Computed values

transition state for acid hydrolysis of the Nb-O bond of NbO(OH)2-ONbO(OH)2 (a Nb2O5 cluster model) by H3O⁺ in water, 3 further explicit waters, etchant at 1 mol/L, hydrolysis; at this point: Nb-O breaks | ωB97M-V/SMD//B3LYP-D4 | IAO charge q(O) of the leaving atom -0.64 e